r2SCAN+rVV10 gives cotunnite (PbCl2) (space group Pnma) a Pb–Cl nearest-neighbor distance of 2.92 angstrom.
DFT-r2SCAN gives YCu2As2O4Se2 (space group C2/m) an As–O nearest-neighbor distance of 1.74 angstrom, an Y–O nearest-neighbor distance of 2.32 angstrom and a Cu–Se nearest-neighbor distance of 2.42 angstrom.
DFT-r2SCAN gives Zr4C3 (space group No. 12) a Zr–C nearest-neighbor distance of 2.26 angstrom.
r2SCAN+rVV10 predicts that germanium diiodide (space group No. 186) has a Ge–I nearest-neighbor distance of 3.00 angstrom.